encounter complex in the gas-phase protolytic reaction of Sc(OH)2Cl with H2O yielding Sc(OH)3 and HCl, S = 0 by ωB97X-D3(BJ) => S − S(separated reactants) at 298 K and 1 bar -125.6 J/(mol K), sum of Hirshfeld charges on the atoms of the first reactant -0.24 e
product complex of the gas-phase ligand exchange Nb(N(CH3)2)5 + Si2H6 → NbH(N(CH3)2)4 + CH3N(CH3)SiH2SiH3, S = 0 by ωB97X-D3(BJ) => S − S(separated reactants) at 298 K and 1 bar -200.3 J/(mol K), sum of Hirshfeld charges on the atoms of the first reactant 0.10 e
product complex of the gas-phase protolysis Ru(Me-amd)2(CO)2 + H2O2 → Ru(Me-amd)(OOH)(CO)2 + HMe-amd, singlet; HMe-amd: N,N'-dimethylacetamidine, Me-amd: N,N'-dimethylacetamidinate by ωB97X-D3(BJ) => S − S(separated reactants) at 298 K and 1 bar -187.2 J/(mol K), sum of Hirshfeld charges on the atoms of the first reactant 0.22 e
the reactant complex of the gas-phase insertion SiH2I2 + SiHCl → SiH2ISiHClI, singlet by ωB97X-D3(BJ) => S − S(separated reactants) at 298 K and 1 bar -154.0 J/(mol K), sum of Hirshfeld charges on the atoms of the first reactant 0.20 e
the reactant complex of the gas-phase ligand exchange Ta((CH3)3CN)(N(CH3)2)3 + Al(CH3)3 → Ta((CH3)3CN)(N(CH3)2)2(CH3) + Al(N(CH3)2)(CH3)2, singlet by ωB97X-D3(BJ) => S − S(separated reactants) at 298 K and 1 bar -205.1 J/(mol K), sum of Hirshfeld charges on the atoms of the first reactant 0.34 e
the reactant complex of the gas-phase protolysis Hf(N(CH3)2)4 + CH3OH → Hf(N(CH3)2)3(CH3O) + HN(CH3)2, singlet by ωB97X-D3(BJ) => S − S(separated reactants) at 298 K and 1 bar -164.3 J/(mol K), sum of Hirshfeld charges on the atoms of the first reactant -0.20 e
InHF2···SiHCl2F product complex formed by gas-phase ligand exchange between InF3 and SiH2Cl2, S = 0 by ωB97X-D3(BJ) => S − S(separated reactants) at 298 K and 1 bar -143.0 J/(mol K), sum of Hirshfeld charges on the atoms of the first reactant -0.15 e
reactant complex of the gas-phase ligand exchange Nb((CH3)3CN)(N(CH3)2)3 + Al(CH3)2Cl → Nb((CH3)3CN)(N(CH3)2)2Cl + Al(N(CH3)2)(CH3)2, S = 0 by ωB97X-D3(BJ) => S − S(separated reactants) at 298 K and 1 bar -212.6 J/(mol K), sum of Hirshfeld charges on the atoms of the first reactant 0.21 e
pre-reaction complex of the gas-phase ligand exchange CuI + SiCl4 → CuCl + SiCl3I, S = 0 by ωB97X-D3(BJ) => S − S(separated reactants) at 298 K and 1 bar -129.0 J/(mol K), sum of Hirshfeld charges on the atoms of the first reactant -0.21 e
reactant complex of the gas-phase oxidative addition Ir(hfac)(CO) + N2H4 → Ir(hfac)(NH2)2(CO), singlet; hfac: hexafluoroacetylacetonate by ωB97X-D3(BJ) => S − S(separated reactants) at 298 K and 1 bar -167.4 J/(mol K), sum of Hirshfeld charges on the atoms of the first reactant -0.32 e
the product complex of the gas-phase protolysis Ru(CH3)Cp(CO)2 + N2H4 → Ru(NH2NH)(CH3)(CO)2 + CpH, singlet by ωB97X-D3(BJ) => S − S(separated reactants) at 298 K and 1 bar -167.1 J/(mol K), sum of Hirshfeld charges on the atoms of the first reactant 0.00 e
reactant complex of the gas-phase oxidative addition Ir(hfac)(CO) + SiH2Cl2 → IrH(SiHCl2)(hfac)(CO), singlet; hfac: hexafluoroacetylacetonate by ωB97X-D3(BJ) => S − S(separated reactants) at 298 K and 1 bar -171.3 J/(mol K), r_Ir–Cl (extra reactant–reactant bond) 2.34 Å, Mayer bond index of the additional Ir–Cl bond joining the two reactants 0.57, sum of Hirshfeld charges on the atoms of the first reactant 0.00 e
complex of the products Zr(N(CH3)2)Cl3 and Al(N(CH3)2)2Cl formed in the gas-phase ligand exchange of ZrCl4 with Al(N(CH3)2)3, S = 0 by ωB97X-D3(BJ) => S − S(separated reactants) at 298 K and 1 bar -197.1 J/(mol K), r_Zr–N (extra reactant–reactant bond) 2.25 Å, Mayer bond index of the additional Zr–N bond joining the two reactants 0.60, sum of Hirshfeld charges on the atoms of the first reactant -0.20 e
intermediate complex in the gas-phase protolytic reaction between SiBr(NH2)3 and NH3 forming Si(NH2)4 and HBr, singlet spin state, no reacting bonds other than H–N (old) and Si–N (new) by ωB97X-D3(BJ) => S − S(separated reactants) at 298 K and 1 bar -157.1 J/(mol K), sum of Hirshfeld charges on the atoms of the first reactant -0.30 e
Nb(C2H5)I4···Al(C2H5)2I product complex formed by gas-phase ligand exchange between NbI5 and Al(C2H5)3, S = 0 by ωB97X-D3(BJ) => S − S(separated reactants) at 298 K and 1 bar -205.7 J/(mol K), r_I–Al (extra reactant–reactant bond) 2.65 Å, Mayer bond index of the additional I–Al bond joining the two reactants 0.59, sum of Hirshfeld charges on the atoms of the first reactant 0.15 e
an intermediate of the gas-phase ligand exchange Pt(CH3)2(cod) + GeH4 → PtH(CH3)(cod) + GeH3CH3, singlet, whose only reacting bonds are the old Pt-C and the new Pt-H; cod: 1,5-cyclooctadiene by ωB97X-D3(BJ) => S − S(separated reactants) at 298 K and 1 bar -161.9 J/(mol K), r_Pt–Ge (extra reactant–reactant bond) 2.47 Å, Mayer bond index of the additional Pt–Ge bond joining the two reactants 0.74, sum of Hirshfeld charges on the atoms of the first reactant 0.20 e
the reactant complex of the gas-phase oxidative addition Cu(hfac) + CH3CH2I → Cu(C2H5)(hfac)I, singlet; hfac: hexafluoroacetylacetonate by ωB97X-D3(BJ) => S − S(separated reactants) at 298 K and 1 bar -158.1 J/(mol K), sum of Hirshfeld charges on the atoms of the first reactant -0.21 e
InHCl2···GeH3Cl product complex formed by gas-phase ligand exchange between InCl3 and GeH4, S = 0 by ωB97X-D3(BJ) => S − S(separated reactants) at 298 K and 1 bar -121.4 J/(mol K), sum of Hirshfeld charges on the atoms of the first reactant -0.17 e
the reactant complex of the gas-phase ligand exchange Ta(N(CH3)2)5 + AlH(CH3)2 → TaH(N(CH3)2)4 + Al(N(CH3)2)(CH3)2, singlet by ωB97X-D3(BJ) => S − S(separated reactants) at 298 K and 1 bar -234.8 J/(mol K), r_Ta–C (extra reactant–reactant bond) 2.59 Å, Mayer bond index of the additional Ta–C bond joining the two reactants 0.48, sum of Hirshfeld charges on the atoms of the first reactant 0.19 e
Rh(CO)4···OH complex in the exit channel of the gas-phase abstraction reaction between RhH(CO)4 and atomic oxygen, triplet multiplicity by ωB97X-D3(BJ) => S − S(separated reactants) at 298 K and 1 bar -80.7 J/(mol K), r_Rh–O (extra reactant–reactant bond) 2.04 Å, Mayer bond index of the additional Rh–O bond joining the two reactants 0.82, sum of Hirshfeld charges on the atoms of the first reactant 0.45 e, summed atomic spin populations Σρ_spin of the reactant 1 fragment 1.69
the reactant complex of the gas-phase protolysis Ru(acac)2(CO)2 + H2O2 → Ru(acac)(OOH)(CO)2 + Hacac, singlet; Hacac: acetylacetone (enol), acac: acetylacetonate by ωB97X-D3(BJ) => S − S(separated reactants) at 298 K and 1 bar -161.1 J/(mol K), sum of Hirshfeld charges on the atoms of the first reactant 0.13 e
the reactant complex of the gas-phase protolysis NbH3Cp2 + HCOOH → NbH2(HCOO)Cp2 + H2, singlet by ωB97X-D3(BJ) => S − S(separated reactants) at 298 K and 1 bar -152.1 J/(mol K), sum of Hirshfeld charges on the atoms of the first reactant 0.06 e
product complex of the gas-phase reaction Hf(N(CH3)2)4 + C6H5OH → Hf(OC6H5)(N(CH3)2)3 + HN(CH3)2, singlet; second reactant: a molecular model of a phenolic hydroxyl; surface modeled: an oxidised carbon mask, or a resist by ωB97X-D3(BJ) => S − S(separated reactants) at 298 K and 1 bar -194.3 J/(mol K), sum of Hirshfeld charges on the atoms of the first reactant 0.19 e
product complex of the gas-phase protolysis Rh(cod)Cp + HBr → Rh(cod)Br + CpH, singlet; cod: 1,5-cyclooctadiene by ωB97X-D3(BJ) => S − S(separated reactants) at 298 K and 1 bar -159.3 J/(mol K), sum of Hirshfeld charges on the atoms of the first reactant 0.33 e